DFT results

1. Bi impurity in strained Si(001) under Br (ε = +1.5%, Δμ_Br = −0.4 eV): r2SCAN meta-GGA γ 0.711 J/m2, chemical potential Δμ at clearing -1.10 eV, absolute chemical potential offset from the nearest phase boundary 0.68 eV, energy of segregation -2.05 eV
2. Ge impurity in strained Si(001) under Sb (ε = +4%, Δμ_Sb = −0.05 eV): VASP (PBE) γ 0.318 J/m2, chemical potential Δμ at clearing -1.01 eV, mean surface stress ⟨f⟩ 0.201 N/m, absolute chemical potential offset from the nearest phase boundary 0.83 eV
3. tin in the (001) face of germanium with the chlorine chemical potential set to Δμ = −0.02 eV: VASP (PBE) γ 0.186 J/m2, mean surface stress ⟨f⟩ -0.123 N/m, absolute chemical potential offset from the nearest phase boundary 0.63 eV, energy of segregation -0.224 eV